Q: What does r2SCAN meta-GGA give for orthorhombic Hf₁₇Ge₁₈ (Cmcm)?
A: The calculated band gap E_g is 0.00 eV.

Task: estimate the r2SCAN meta-GGA result for W15Ga (Pm-3m).
Answer: calculated band gap E_g 0.00 eV

Q: What does r2SCAN meta-GGA give for monoclinic Lu₂SCl₄ (C2/c)?
A: The calculated band gap E_g is 4.14 eV.

Task: estimate the HSE06 hybrid DFT result for orthorhombic LuYAl₂O₆ (Pmn2₁).
Answer: calculated band gap E_g 7.67 eV

Task: estimate the HSE06 hybrid DFT result for orthorhombic Tm₂YSiO₅N (Cmc2₁) (remark: 4f levels left out).
Answer: calculated band gap E_g 5.70 eV

Task: estimate the HSE06 hybrid DFT result for triclinic Sr₇CuPd₈F₄₈ (P1̄).
Answer: calculated band gap E_g 3.63 eV

Q: What does HSE06 hybrid DFT give for monoclinic Cs₄Pr₆OsI₁₃ (C2/m) (remark: 4f levels left out)?
A: The calculated band gap E_g is 0.42 eV.

Task: estimate the r2SCAN+U result for monoclinic WMoO₆ (P2₁).
Answer: calculated band gap E_g 2.18 eV